DFT results

| crystal | symmetry | functional | GH [GPa] | polycrystalline Young's modulus (Hill) [GPa] | highest Γ-point phonon frequency of the simulation cell [cm⁻¹] | Hill-averaged Poisson ratio | vL (polycrystal) [km s⁻¹] | polycrystalline transverse sound velocity [km s⁻¹] |
|---|---|---|---|---|---|---|---|---|
| KYIn2I3Cl3 | P1 | DFT-PBEsol | 4.08 | 11.10 | 253.9 | 0.358 | 2.193 | 1.031 |